The reaction C4H12NOSi* + H* → C4H13NOSi at a full inhibitor layer of bis(dimethylamino)dimethylsilane (bound by SiMe2(NMe2)2 + H* → SiC4H12N* + C2H7N; 2.1 per nm²) on a-SiO2 (4.1 OH/nm²) (1.45 nm² surface unit cell) was studied in optB88-vdW//r²SCAN+rVV10 (remark: r2SCAN+rVV10 missed its lab check on layers' densities and losses; a lower path may exist; one patch of a glass that a learned potential made; the products lie above the transition state; the slab has a lower form), where its activation barrier equals 1.60 eV.